First-principles data

| formula | case | method | remark | (+2/+1) charge transition level above the VBM of In$_{0.5}$Ga$_{0.5}$As [eV] |
|---|---|---|---|---|
| S on As's site with added H near the interface of Al2O3 on As-terminated In0.5Ga0.5As(001) | 4.0 Å into the In0.5Ga0.5As from interface 1, the upper As-terminated (001) face of In0.5Ga0.5As against Al2O3 | HISS | one site in one model; a metastable level in HSE06; its depth differs with its charge; the same calculation in HSE06 missed its lab check | 0.82 |